Computed values

The (110) facet of BaZnO2 [Pna21, no. 33] (9.6 Å thin film) was studied in optB88-vdW, where its ionization energy equals 2.9 eV. The (11-20) facet of Ti3Pt2NiGe3 [P3m1, no. 156] (8.2 Å thin film) was studied in HSE06, where its ionization energy equals 4.3 eV.